Calculated properties

orthorhombic Be5Si2N6 (P2_12_12) by HSE => average volume per atom 7.6 Å3/atom
rhombohedral Ba3La2Ge2Se4 (R-3m) by r²SCAN+rVV10, for the best-conducting or the mean polarisation (remark: above a zero of ε1 at 1.30 eV that is too damped to count) => lowest plasmon energy ħω_p (highest-conductivity or averaged polarization) 11.49 eV
trigonal La3CuNi2O9 (P-3c1) by r²SCAN => maximum magnetic moment on an individual atom 0.69 μB, magnetisation μ_0M 0.00 T, magnitude of the spin polarisation of the Fermi-level density of states 100 %
tetragonal SrCuF4 (I4/mcm) by r²SCAN+U => mass per unit volume 4.45 g/cm3, E_compound − E_competing phases -9 meV atom⁻¹